| compound | symmetry | case | functional | result |
|---|---|---|---|---|
| Sc2Hf3N5 | C2/m, no. 12 | - | r2SCAN | bulk elastic modulus 253 GPa |
| GaSiO3 | P-31m, no. 162 | - | r2SCAN+rVV10 | electron density-of-states effective mass 0.43 mₑ; valence-band DOS effective mass 0.89 mₑ; smallest splitting between the lowest and next conduction bands near the conduction band minimum 1.83 eV; m*e along the lightest axis 0.34 mₑ; largest principal value of the conduction-band effective mass tensor 0.50 mₑ; absolute CBM offset between spin channels 0.00 eV |
| SrSI | C2/m | - | r2SCAN+rVV10 | density 3.84 g/cc; ΔE vs. competing phases 34 meV/atom; cohesive energy per atom 3.93 eV per atom |
| ordered Hf0.5Zr2.5N2 | C2/m, no. 12 | - | r2SCAN | ΔEf -1.6 eV per atom |
| Ti8Os8P8H | Pm, no. 6 | spin-restricted | r2SCAN | ΔEf -0.9 eV per atom |
| Ti2ZnC MAX phase | - | - | LDA | mean atomic volume 13 Å^3/atom |
| Ca3FeAlZr2SiO12 | I-42d, no. 122 | element: Fe | PBEsol+U+V (U and V by linear response) | maximum atomic moment m_max within PBEsol+U+V 3.69 μ_B |
| Sc4AsTe3(10-10) | P63/mmc, no. 194 | - | RPBE | non-dissociative NH3 adsorption energy with the RPBE functional -0.79 eV |
| ordered In0.75Al0.25P | P-43m, no. 215 | hydrogen in an interstitial position (H_{i}) | r2SCAN, against HSE06's band edges | donor ionization energy 0.71 eV; deepest defect level measured from the nearest band edge 0.71 eV; acceptor energy level EA measured from the top of the valence band 1.30 eV; defect formation energy of interstitial hydrogen in the +1 charge state for EF at the top of the valence band 0.74 eV |
| Ti2VO4 | C2/m, no. 12 | - | HSE06 | calculated electronic band gap 2.1 eV |
| Zr2RuAl3 | P63/mmc | - | r2SCAN | density 5.90 g/cc; ΔE vs. competing phases 3 meV/atom; cohesive energy per atom 5.43 eV per atom; total DOS at the Fermi energy 0.58 per eV per atom |
| Cu3Au-type La3In(110) | - | - | r2SCAN | specific surface energy 1.0 J/m^2 |